## bare (10-10) β-Si$_{3}$N$_{4}$, C atom (bonded to 3 H and N; one of 2 alike) of intact adsorbed HNMe2, θ = 0.76 nm⁻²
PBEsol ΔSCF on r2SCAN+rVV10 geometries results
remark: its lab check passed, but had no case like this; a bond of the surface opens
C 1s core-level binding energy (CLBE, from the surface's pre-adsorption vacuum level, aligned to one measured peak): 292.68 eV

## H-saturated Si(100)-2×1 (two H per dimer, one on each Si), band of the antisymmetric C-H stretch of CH3 bonded to C (the higher in wavenumber of 2 such; 4 modes per cell) at the reacting site after the step Si-H* + Ir(acac)3 → Si-Ir(acac)2* + Hacac, supercell cross-section 1.2 nm²
r2SCAN+rVV10 results
remark: the product may have lower forms
bond length averaged over the stretching bonds: 1.090 Å
Cartesian interatomic force constant along the bond: 30.7 eV/Å²